Computed values

According to rVV10, C$_{7}$H$_{6}$N$_{4}$O in P$\bar{1}$ (remark: doubtful: the cell isn't fully relaxed) has a mean electron effective mass of 5.53 electron masses.
According to DFT (r2SCAN), InSc$_{3}$N$_{4}$ in R3m (+3.6% biaxial strain parallel to (0001)) has a mean electron effective mass of 0.30 electron masses.
At the vdW-DF2 level, Y$_{3}$ScO$_{6}$ in R$\bar{3}$ shows a mean electron effective mass of 0.68 electron masses.
At the DFT (r2SCAN) level, MgGaSiN$_{3}$ in Cc shows a mean electron effective mass of 0.31 electron masses.
At the vdW-DF level, NiSnSe3 in C2/m shows a mean electron effective mass of 0.44 electron masses.
At the optB88-vdW level, Ag$_{2}$MgSiO$_{4}$ in I$\bar{4}$ (pressurized to 4 GPa) shows a mean electron effective mass of 0.38 electron masses.
According to TASK, wurtzite GaAs in P63mc has a mean electron effective mass of 0.08 electron masses. In experiments on GaAs (phase not stated), the electron mass is 0.067 m_e (isotropic).
According to hybrid DFT (HSE06), AuInSnTe$_{4}$ in I$\bar{4}$ has a mean electron effective mass of 0.09 electron masses.
At the DFT-LDA level, Ca$_{2}$MgO$_{3}$ in P$\bar{3}$m1 shows a mean electron effective mass of 0.67 electron masses.
At the DFT-LDA level, C$_{6}$H$_{6}$N$_{2}$O$_{2}$S in P$\bar{1}$ shows a mean electron effective mass of 2.47 electron masses.
According to rVV10, CO2-III in Cmce (at 2 GPa) has a mean electron effective mass of 0.74 electron masses.
According to DFT (r2SCAN), Pb$_{3}$BeSSe$_{3}$ in Cm has a mean electron effective mass of 0.43 electron masses.
According to DFT (PBEsol), In$_{3}$AlP$_{2}$Sb$_{2}$ in Cm has a mean electron effective mass of 0.05 electron masses.
According to HSE06+D3(BJ), C$_{6}$H$_{6}$N$_{2}$O$_{2}$Te in P$\bar{1}$ (+2% biaxial strain parallel to (001)) has a mean electron effective mass of 1.96 electron masses.
According to DFT (r2SCAN), LaAlSe$_{3}$ in R$\bar{3}$c has a mean electron effective mass of 0.74 electron masses.
According to TASK, In3Ga4AlN8 in Pm has a mean electron effective mass of 0.17 electron masses.
At the rVV10 level, CCl$_{2}$F$_{3}$I in Cmce (+1.2% uniaxial deformation along [001]) (remark: doubtful) shows a mean electron effective mass of 3.18 electron masses.
At the SCAN level, Mg2Al2ZnS6 in C2/m (remark: doubtful) shows a mean electron effective mass of 0.41 electron masses.
At the DFT (PBEsol) level, SrLa2Te2F4 in I4/mmm shows a mean electron effective mass of 0.44 electron masses.
At the rVV10 level, C$_{6}$H$_{2}$B$_{2}$Cl$_{2}$Se$_{4}$ in P$\bar{1}$ (-3% biaxial strain parallel to (001)) shows a mean electron effective mass of 1.03 electron masses.
According to AM05, YAgSSe in P2$_{1}$ has a mean electron effective mass of 0.41 electron masses.
According to DFT (PBEsol), rhombohedral KNbO3 in R3m (-3% biaxial strain in the (11-20) plane) has a mean electron effective mass of 0.43 electron masses.
According to HSE06+D3, SiBr$_{4}$ in I$\bar{4}$3m (pressurized to 0.5 GPa) has a mean electron effective mass of 1.08 electron masses.
At the DFT (PBEsol) level, LiCd$_{2}$ScTe$_{4}$ in I$\bar{4}$2m shows a mean electron effective mass of 0.47 electron masses.